First-principles data

Within r2SCAN, O at a vacancy of Au near Au on Al's site in monoclinic AuAl in No. 11 (replacing one 2e Al atom whose nearest neighbor is Au at 2.59 Å, cell with β = 92°) is found to have an off-site displacement of O relative to the nearest Au site of the defect-free lattice of 1.32 Å.